Calculated properties

When orthorhombic InAm$_{2}$SbO$_{7}$ (Imma) is calculated with DFT-r2SCAN, the b-axis electron effective mass is 4.6 mₑ, the electron effective mass m$_{e}$* along the c direction is 7.5 mₑ and the effective electron mass in the a direction is 11 mₑ.
We ran DFT-r2SCAN on rhombohedral NiCoPd$_{2}$Te$_{6}$ (R3) and found that its Fermi-level DOS projected onto Ni 3d orbitals (per eV per Ni atom) is 0.50, its Fermi-level DOS projected onto Co 3d orbitals (per eV per Co atom) is 0.73, its Fermi-level DOS projected onto Pd 4d orbitals (per eV per Pd atom) is 0.37, its Fermi-level DOS projected onto Te 5s orbitals (per eV per Te atom) is 0.038 and its Fermi-level DOS projected onto Te 5p orbitals (per eV per Te atom) is 0.52.
We ran DFT-r2SCAN on tetragonal CrMn$_{2}$GaC (P4/mmm) and found that its unscreened plasma frequency is 2.64 eV, its r.m.s. Fermi speed is 2.95 ×10⁵ m/s, its figure of merit ρ$_{0λ}$ is 21.8 ×10⁻¹⁶ Ω m², its lowest Drude plasma frequency is 2.54 eV, its Drude plasma energy (maximum over directions) is 2.84 eV and its ρλ product along the best axis is 18.8 ×10⁻¹⁶ Ω m².
When monoclinic NaSr$_{2}$AcO$_{4}$ (P2/m) is calculated with r2SCAN shifted to the HSE06 gap, the photon energy hν at the 1 per micron onset of direct absorption is 4.62 eV, the computed absorption edge offset above E$_{g}$ is 0.57 eV, the photon energy hν at the 10 per micron onset of direct absorption is 5.45 eV, the linear absorption coefficient (direct transitions, 589 nm) is 0.00 per μm and the ideal solar conversion efficiency of a 0.5 micron thick PV cell without phonon-assisted absorption is 0.0 %.